Computed values

[DD-PBE0] interstitial H in amorphous InGaZnO4 of low density (5.24 g/cm³), 168-atom sample no. 6, Fermi level at the conduction band minimum, against ½H2 (remark: a learned potential made the glass; not checked against measurements): formation energy at the most stable site (charge +1) = -0.35 eV
[RPBE on r2SCAN geometries] IrO₂ (iridium oxide) [P4₂/mnm, No. 136], V impurity, rich limits set by the pure elements or spontaneous vacancies, ignoring other compounds (remark: the same calculation in r2SCAN missed its lab check): equilibrium activation energy of diffusion by Ir vacancies, from its most stable site (Ir-rich) = 5.69 eV, equilibrium activation energy of diffusion by Ir vacancies, from its most stable site (O-rich) = 3.86 eV
[LAK on r2SCAN geometries] amorphous multicomponent oxide with In, Ga and Zn cations in a mole ratio of 1:4:1, O atom (bonded to 2 In and 2 Ga; to 1 In and 2 Ga without the defect; 3.36 Å from the defect) at an O vacancy holding one H (charge -1; as H on metal; the missing O was bonded to 1 In and 2 Ga; nearest metals In at 1.8 Å, Ga at 1.8 Å, Ga at 2.4 Å, Ga at 3.2 Å and Ga at 3.3 Å) (remark: such values missed their lab check; a learned potential made the glass; metals trap two of the electrons, and in HSE06 such forms are almost never as stable as charge +1): quadrupole coupling C_Q of ¹⁷O = 2.70 MHz
[ωB97X-D3(BJ)] the gas-phase protolysis W(CH3O)F5 + CH3OH → W(CH3O)2F4 + HF: reaction entropy at 298 K and 1 bar = -35.6 J/(mol K), zero-point contribution to the reaction enthalpy = -4.8 kJ/mol
[r2SCAN] chlorine-on-oxygen substitutional defect in amorphous indium-gallium-zinc oxide (In:Ga:Zn molar ratio of 1:1:2), at an O site originally bonded to Zn at 1.97 Å, In at 2.12 Å, In at 2.17 Å, In at 2.30 Å (remark: a learned potential made the glass; not checked against measurements; one site in one model; includes a lasting rearrangement of the glass): Fermi level, counted upwards from the conduction band minimum, at which the ion takes two electrons and parts into a neutral O vacancy and a distant ion (charge +1) = 0.39 eV
[PBEsol] polar orthorhombic (Pca21) HfO2 with Sc on 6.25% of the cation sites and compensating vacancies on 1.56% of the O sites, clamped to the polar phase's (111) plane at 0% biaxial strain, in its own lowest orientation, one quasi-random Hf30Sc2O63 cell (remark: not checked against measurements): shortest edge of the pseudocubic cell = 5.023 Å, middle edge of the pseudocubic cell = 5.052 Å, longest edge of the pseudocubic cell = 5.219 Å
[ωB97M-V/SMD//B3LYP-D4] the second transition state in the aqueous cleavage of the Si-Si bond of Si(SiH3)(OH)2-SiH3 (a cluster model of silicon) by HF2⁻, 2 further explicit waters, etchant at 1 mol/L, associative path; at this point: Si-Si breaks: Si-Si Wiberg bond order (bond to the leaving group) = 0.26, intrinsic atomic orbital charge on the central Si = 1.48 e, intrinsic atomic orbital charge on the leaving Si = -0.23 e
[rev-vdW-DF2] reaction NH₃* + O* → NH₂* + OH* on Si-terminated Mo₅Si₃(110) (remark: the barrier may be too low, as DFT didn't follow the whole path): N-H distance in the transition state (breaking bond) = 1.55 Å, H-O distance in the transition state (forming bond) = 1.10 Å, magnitude of the transition state's imaginary frequency (rigid slab) = 205 cm-1, net Bader charge on the adsorbate in the transition state = -1.47 e, zero-point correction to the forward barrier = -0.11 eV
[optB88-vdW//rev-vdW-DF2] elementary step SiHCl* + * → SiH* + Cl* on Rh(100) (remark: not checked against measurements): reaction energy (each species adsorbed separately) = -1.17 eV
[ωB97M-V//ωB97X-D3(BJ)] gaseous Hf(O)H2, name: dihydridooxohafnium: adiabatic electron affinity = 1.35 eV
[harmonic transition-state theory on RPBE//rev-vdW-DF2] the reaction Al(C2H5)3* + CuI* → Al(C2H5)3I* + Cu* on Al/Cu-terminated η2-CuAl(001) (axes b < c < a) (remark: only an estimate, as no saddle converged): log10 of the forward rate constant in s⁻¹ (200 °C, per site at unit coverages) = 4.5, log10 of the forward rate constant in s⁻¹ (300 °C, per site at unit coverages) = 5.8, log10 of the forward rate constant in s⁻¹ (400 °C, per site at unit coverages) = 6.8, log10 of the backward rate constant in s⁻¹ (300 °C, per site at unit coverages) = 10.2
[optB88-vdW//rev-vdW-DF2] the reaction HCN* → CN* + H* on Al/Co-terminated CoAl(110) precovered with 14.3 Al per nm², 0.91 nm² cell (remark: not checked against measurements): reaction energy (each species adsorbed separately) = -0.04 eV